Within PBE, Al7InGa2As4Sb6 (Pm) is found to have a CBM effective mass of 0.06 m₀.

CsKSn4Cl10 (I422) was studied in r2SCAN, where its theoretical density equals 3.453 g/cc, its average nearest-neighbor distance equals 2.735 Å, its cell length a equals 8.095 Å, its c-axis length equals 14.70 Å, its mean nearest-neighbour (NN) distance of potassium for a coordination number of 10 equals 3.482 Å and its mean nearest-neighbour (NN) distance of cesium for a coordination number of 10 equals 3.582 Å.

RuPtCu2Al4 (Cmm2) was studied in PET-OMat-S (machine-learned potential), where its arithmetic mean of the Voigt and Reuss shear moduli equals 80.87 GPa, its Hill Young's modulus EH equals 207.5 GPa and its ν_VRH equals 0.283.

The (100) surface of CdZn4Se5 (I-4m2) (4.0 Å film) was studied in PBE, where its electron affinity (EA) equals 3.17 eV.

Nb substituting for W in δ-WN (P-6m2) (1 in 18) was studied in optB88-vdW, where its N(E) within ~0.4 eV of EF equals 0.523 states/eV per atom.

Substitutional germanium on the aluminum site in MgScAlO4 (R3m) (under +0.5% of biaxial strain in the (0001) plane (on the ordered crystal's own axes), 1 in 4) was studied in PET-OMat-S (machine-learned potential), where its ΔE_sub equals 5.01 eV.

a (100)-oriented PbSn4Se5 surface (I4/mmm) (4.2 Å film) was studied in LDA, where its electron affinity (EA) equals 3.90 eV.

GaB2N3 (Imm2) was studied in r2SCAN, where its cell length a equals 2.734 Å, its cell parameter along the b axis equals 8.245 Å, its c-axis length equals 3.972 Å, its theoretical density equals 4.947 g/cc, its average nearest-neighbor distance equals 1.623 Å and its shortest nearest-neighbor distance equals 1.564 Å.

Within PET-OMat-S (machine-learned potential), In3Ga2Al3P3N5 (Cm) is found to have an arithmetic mean of the Voigt and Reuss shear moduli of 54.08 GPa, a Hill Young's modulus EH of 138.6 GPa, a maximum phonon frequency at Γ (simulation cell) of 646.9 cm⁻¹, a formation energy referenced to the Cm phases of In3Ga2Al3P8 and In3Ga2Al3N8 of 200.9 meV per atom, a ν_VRH of 0.282 and an empirical Vickers hardness estimate of 8.167 GPa.

Within PBE+D3(BJ), a freestanding sheet of ordered GaTe0.25Se0.75 (remark: doubtful) is found to have an ionization energy of 5.57 eV.

Within PBE, substitutional oxygen on the nitrogen site (next to 6 Ti) in ordered Zr0.4Ti0.6N (R-3m) (20% O) is found to have a N(E) within ~0.4 eV of EF of 0.468 states/eV per atom.

Within PBEsol, a neutral nickel-site vacancy in B20 nickel monosilicide (P213) (32-atom cell) is found to have a mean outward displacement of first-shell atoms from the defect site of -0.077 Å and a largest host-atom relaxation distance of 0.141 Å.

Within MACE-MPA-0+D3(BJ) (machine-learned potential), a (001)-oriented Cd2P3I surface (C2/c) (7.4 Å film) is found to have a surface energy σ of 0.73 J m-2.

a (10-10)-oriented 2H-zinc(II) selenide surface (13.8 Å film) was studied in PBE+U (remark: doubtful: it includes the strain energy of another functional's geometry), where its surface energy σ equals 0.31 J m-2. In the lab, ZnSe (F-43m) shows a surface energy of 0.6 J/m² ((110) face, fracture energy, fracture experiments).

Within WC, the (11-20) surface of wurtzite InSb (P63mc) (9.2 Å film) is found to have a theoretical Eg^dir of 1.096 eV. As measured, bulk InSb (sphalerite, F-43m) has a band gap of 0.18 eV (at Γ).

a (110)-oriented FeNiB surface (Fmmm) (5.3 Å film) was studied in PET-OMat-S (machine-learned potential), where its surface energy σ equals 2.40 J m-2.